Simulation summary

| formula | system | method | remark | E_TS − E(gas-phase reactant) [eV] |
|---|---|---|---|---|
| reaction HI* → H* + I* on Ru(0001) precovered with 1.9 (EtCp) per nm² | 1.59 nm² cell | RPBE//rev-vdW-DF2 | any barrier to entering the layer is left out | 0.60 |